Ba2Au3SnGe4 (P-4m2, tetragonal) by r²SCAN => 450 nm reflectance 49 %, 550 nm reflectance 57 %, 633 nm reflectance 56 %, 650 nm reflectance 55 %
Sr2RhPd3Bi4 (P-4m2, tetragonal) by r²SCAN+rVV10 => 450 nm reflectance 37 %, 550 nm reflectance 35 %, 633 nm reflectance 56 %, 650 nm reflectance 58 %
La2PtCu3As4 (P-4m2, tetragonal) by r²SCAN => 450 nm reflectance 51 %, 550 nm reflectance 52 %, 633 nm reflectance 52 %, 650 nm reflectance 52 %
Th8Al4H11 (P-42m, tetragonal) by r²SCAN => 450 nm reflectance 58 %, 550 nm reflectance 60 %, 633 nm reflectance 60 %, 650 nm reflectance 61 %
La4YP5 (I4/m) by r²SCAN+rVV10 => 450 nm reflectance 32 %, 550 nm reflectance 31 %, 633 nm reflectance 34 %, 650 nm reflectance 34 %
Co2RhSe6 (C2/m, monoclinic) by r²SCAN => 450 nm reflectance 51 %, 550 nm reflectance 54 %, 633 nm reflectance 53 %, 650 nm reflectance 52 %
In3Ga2Sn3 (P-1) by r²SCAN => 450 nm reflectance 82 %, 550 nm reflectance 82 %, 633 nm reflectance 82 %, 650 nm reflectance 82 %
Co3CuAl4 (P4/mmm, tetragonal) by r²SCAN => 450 nm reflectance 41 %, 550 nm reflectance 46 %, 633 nm reflectance 51 %, 650 nm reflectance 53 %
Mg3CuAl3Si2 (P-62m, hexagonal) by r²SCAN => 450 nm reflectance 66 %, 550 nm reflectance 57 %, 633 nm reflectance 67 %, 650 nm reflectance 69 %
ZrTi2Nb (Pmma, orthorhombic) by r²SCAN => 450 nm reflectance 54 %, 550 nm reflectance 58 %, 633 nm reflectance 62 %, 650 nm reflectance 62 %
Ra3Mg2Sb4 (C2/m) by r²SCAN+rVV10 => 450 nm reflectance 40 %, 550 nm reflectance 36 %, 633 nm reflectance 34 %, 650 nm reflectance 34 %
K2GdIrO6 (Fm-3m, cubic) by r²SCAN => 450 nm reflectance 35 %, 550 nm reflectance 40 %, 633 nm reflectance 32 %, 650 nm reflectance 32 %